DFT results

Compound, Symmetry, System, Method, "Rise of the phonon-limited resistivity with temperature at 300 K in r2SCAN, with any correction for spin-orbit coupling [% per K]"
AlTa3W2, "P4/mmm, No. 123", spin-orbit: if heavy, "Ziman's formula (on r2SCAN's electron-phonon coupling, with PBEsol's spin-orbit correction)", 0.362
Pt2Te3, "R-3m, No. 166", spin-orbit: if heavy, "Ziman's formula (on r2SCAN's electron-phonon coupling, with PBEsol's spin-orbit correction)", 0.348
Hf2NSn MAX phase, -, spin-orbit: if heavy, "Ziman's formula (on r2SCAN's electron-phonon coupling, with PBEsol's spin-orbit correction)", 0.387
PtAlGe, F-43m, spin-orbit: if heavy, "Ziman's formula (on r2SCAN's electron-phonon coupling, with PBEsol's spin-orbit correction)", 0.363